{"formula": "orthorhombic K2PdS2 (potassium palladium sulfide)", "sg": "Immm, #71", "case": "(100)-oriented surface, 10.8 Å thick film", "xc": "HISS", "computed E_gap [eV]": 1.02}
{"formula": "orthorhombic VWNbTaS8", "sg": "Pmm2, #25", "xc": "r²SCAN+D3(BJ)", "remark": "doubtful", "spin polarization near the Fermi level [%]": -22.14}
{"formula": "orthorhombic GaInAg2Mg4S8", "sg": "Amm2, #38", "xc": "MN12-SX", "onset energy of strong light absorption (abs. coeff. 10/μm) [eV]": 3.906, "reflectivity at 589 nm [%]": 15.32, "refractive index n (λ = 589 nm)": 2.286, "k (589 nm)": 0.000, "refractive index n (λ = 193 nm)": 2.557, "k (193 nm)": 1.010}
{"formula": "Ga2Te5", "sg": "I4/m", "xc": "PET-OMat-S (machine-learned potential)", "enthalpy of formation [eV per atom]": -0.25}
{"formula": "SrZnSn", "sg": "P63/mmc", "case": "Mg substituting for Zn, 1 in 8", "xc": "DFT-r2SCAN", "average DOS within approximately ±0.4 eV of the Fermi level [states/eV per atom]": 0.239}
{"formula": "Ru2RhCo3", "sg": "P3m1", "case": "(11-20) surface, 5.2 Å film", "xc": "DFT-r2SCAN", "remark": "doubtful", "E_vac − EF [eV]": 4.52}
{"formula": "orthorhombic intermetallic ScTiIr(001) surface", "sg": "Pnma, #62", "case": "7.7 Å thick film", "xc": "DFT-HSE06", "remark": "doubtful: it includes the strain energy of another functional's geometry", "surface energy σ [J/m^2]": 1.80}
{"formula": "monoclinic SrY2F8 (strontium yttrium fluoride)", "sg": "C2/m, #12", "xc": "DFT-HSE06", "computed E_gap [eV]": 9.41}
{"formula": "monoclinic HfWS4 (hafnium tungsten sulfide)", "sg": "P2_1, #4", "case": "(100)-oriented surface, 16.9 Å thick film", "xc": "DFT-PBEsol", "E_vac − EF [eV]": 4.88}
{"formula": "LuTeH", "sg": "P-6m2", "case": "(11-20) surface, 3.9 Å film", "xc": "SevenNet-l3i5 (machine-learned potential)", "remark": "doubtful", "surface energy σ [J/m^2]": 0.38}
{"formula": "rhombohedral Ca2SbAt", "sg": "R-3m, #166", "xc": "DFT-PBEsol", "computed largest gap near EF [eV]": 1.113, "computed E_gap (HOMO-LUMO) [eV]": 1.113}
{"formula": "MgZrNi", "sg": "P-62m", "xc": "SevenNet-0 (machine-learned potential)", "enthalpy of formation [eV per atom]": -0.22}
{"formula": "TaVWSi6", "sg": "Fmm2", "case": "(110) surface, 7.9 Å film", "xc": "PET-OMAD-S (machine-learned potential)", "surface energy σ [J/m^2]": 2.59}
{"formula": "monoclinic La3PSe2", "sg": "C2/m, #12", "xc": "mBEEF", "remark": "doubtful: it includes the strain energy of another functional's geometry", "enthalpy of formation [eV per atom]": -2.06}
{"formula": "monoclinic AlIn6As4Sb3", "sg": "Cm, #8", "case": "Pb_{In} (site 3 of 6), sublattice concentration 1/18", "xc": "DFT-r2SCAN", "a [Å]": 7.689, "cell parameter along the b axis [Å]": 4.440, "cell parameter along the c axis [Å]": 25.41, "⟨dNN⟩ (dopant site, 4-fold coordination) [Å]": 2.804, "volume change per atom [%]": 1.014}
{"formula": "tetragonal Zn2TiO4 (zinc titanium oxide)", "sg": "P4_322, #95", "case": "Sc_{Ti}, sublattice concentration 1/4", "xc": "MACE-MPA-0 (machine-learned potential)", "substitution energy E_sub [eV]": 0.43}